Simulation summary

We ran RPBE//rev-vdW-DF2 on atomic I adsorbed on Si-terminated C54-TiSi2(111) precovered with 1.7 C6H6 per nm² (cell cross-section 1.82 nm^2) (remark: the same calculation in rev-vdW-DF2 missed its lab check on clean surfaces; the clean surface's cell may differ in width) and found that its adsorption energy difference from the bare surface (positive if weaker) is 0.03 eV.